Simulation summary

1. O-site Cl dopant in a-InGaZnO4, charge +1, as a chloride ion, with Cl bonded to Zn at 2.29 Å, In at 2.67 Å, In at 2.75 Å: r²SCAN (remark: a learned potential made the glass) ω_max of the defect (harmonic, host fixed) 283 1/cm, Bader charge q_Bader of that Cl -0.65 e